Simulation summary

With optB88-vdW//rev-vdW-DF2, we obtain for the reaction ring-C6* → chain-C6* on Si-terminated IrSi(011) (axes b < a < c) (chain-C6: a chain of bare carbon atoms, ring-C6: a ring of bare carbon atoms) (remark: not checked against measurements) a reaction energy with each species adsorbed separately of -0.38 eV.